Calculated properties

Ta2Nb4AsP5 [Imm2] was studied in vdW-DF-cx (remark: doubtful: it includes the strain energy of another functional's geometry), where its formation energy equals -0.97 eV/atom.
SnSc2S2Te2 [No. 119] was studied in PBE, where its formation energy equals -0.96 eV/atom.